Calculated properties

anisotropic Eliashberg theory in PBEsol gives La3 Th2 in R-3m an anisotropic Eliashberg Tc of 8.8 K. anisotropic Eliashberg theory in PBEsol gives Li2 Mg1 Zn1 in Fm-3m an anisotropic Eliashberg Tc of 1.0 K. anisotropic Eliashberg theory in PBEsol gives Au3 Lu2 in I4/mmm an anisotropic Eliashberg Tc of 0.0 K. anisotropic Eliashberg theory in PBEsol predicts that Tc4 W3 Zr1 in Im-3m has an anisotropic Eliashberg Tc of 6.0 K. anisotropic Eliashberg theory in PBEsol gives Ba2 Hg1 Pd1 in Fm-3m an anisotropic Eliashberg Tc of 1.3 K. anisotropic Eliashberg theory in PBEsol gives B2 Nb2 Ti1 in P4/mbm an anisotropic Eliashberg Tc of 0.6 K. anisotropic Eliashberg theory in PBEsol gives C1 Ga1 Hf1 Ti1 in P-3m1 an anisotropic Eliashberg Tc of 0.0 K. anisotropic Eliashberg theory in PBEsol predicts that Cd6 In5 in P4/mmm has an anisotropic Eliashberg Tc of 2.1 K. anisotropic Eliashberg theory in PBEsol gives Au1 Ba1 in Pm-3m an anisotropic Eliashberg Tc of 0.6 K. anisotropic Eliashberg theory in PBEsol predicts that Mo3 Re1 in Pm-3n has an anisotropic Eliashberg Tc of 7.8 K. When Mo3 Re1 (Pm-3n) is measured, the superconducting temperature is 15 K (A15). anisotropic Eliashberg theory in PBEsol predicts that In2 Mg1 in Cmmm has an anisotropic Eliashberg Tc of 1.3 K. anisotropic Eliashberg theory in PBEsol predicts that Ge2 In1 Sr2 in P4/mbm has an anisotropic Eliashberg Tc of 4.4 K. anisotropic Eliashberg theory in PBEsol gives β-tin-type InSb in I-4m2 an anisotropic Eliashberg Tc of 5.3 K. Measurements on InSb (like A5) find a superconducting temperature of 4.8 K (quenched from 170 kbar into liquid nitrogen). anisotropic Eliashberg theory in PBEsol predicts that Sn2 Th1 in Cmcm has an anisotropic Eliashberg Tc of 0.0 K. anisotropic Eliashberg theory in PBEsol gives As4 Rh6 Sr1 in P-6m2 an anisotropic Eliashberg Tc of 0.4 K. anisotropic Eliashberg theory in PBEsol predicts that Ge1 Ir3 Mg2 in Cmmm has an anisotropic Eliashberg Tc of 0.0 K.